DFT results

We ran optB88-vdW//rev-vdW-DF2 on the reaction Al(C2H5)* + H* → Al* + C2H6* on Al/Ir-terminated IrAl(110) (remark: this method puts whole depositions too far uphill) and found that its reaction energy E_rxn, non-interacting separate adsorbates is 0.74 eV.